| Formula | Space group | System | Functional | Remark | Result |
|---|---|---|---|---|---|
| Cd4SiSe6 | Cc | Sb_Si, 1 in 4 | OFR2 | - | calculated highest occupied to lowest unoccupied eigenvalue gap 0.000 eV |
| La2Rh2Au | Cmmm | neutral V_Au, 25-atom cell | r2SCAN+D3(BJ) | - | electronic density of states near the Fermi level (within about 0.4 eV) 0.612 states/eV per atom |
| CaAuSb(10-10) slab | P6_3mc | 8.1 Å film | DFT-PBEsol | - | IP 4.3 eV |
| V4WIr5 | P4/mmm | - | DFT-HSE06 | - | electronic density of states near the Fermi level (within about 0.2 eV) 0.715 states/eV per atom |
| TaRh2(001) slab | Cmcm | 3.9 Å film | DFT-r2SCAN | - | mean NN distance 2.524 Å; distance between the top and bottom atomic planes of the slab 2.252 Å; minimum interatomic distance 2.514 Å |
| namansilite (NaMnSi2O6) | - | - | PBEsol+DMFT | - | max. long-lived d moment (PM state) 3.907 μB; largest instantaneous d-electron local moment 3.979 μB |
| V5Si(010) slab | Cmmm | 6.1 Å film | DFT-HSE06 | doubtful: it includes the strain energy of another functional's geometry | surface energy γ 3.3 J/m² |
| BaAg2SiSTe3 | P1 | - | rSCAN | doubtful: it includes the strain energy of another functional's geometry | ΔH_f -0.7 eV atom⁻¹ |
| Cr3Si-type Mo3Si | - | vanadium-for-Si substitution, 1 in 8 | DFT (LDA) | - | electronic density of states near the Fermi level (within about 0.4 eV) 0.592 states/eV per atom |
| HfZrTiN3 | P-6m2 | - | DFT-HSE06 | - | electronic density of states near the Fermi level (within about 0.4 eV) 0.210 states/eV per atom |
| KCdIrCl6 | C2 | - | DFT-HSE06 | - | calculated electronic band gap 3.8 eV |
| Si2Se | P2_1/m | - | BEEF-vdW | - | shear modulus (VRH average) 18.28 GPa; VRH-averaged elastic modulus E 44.55 GPa; Poisson's ratio ν_H in the Hill approximation 0.219 |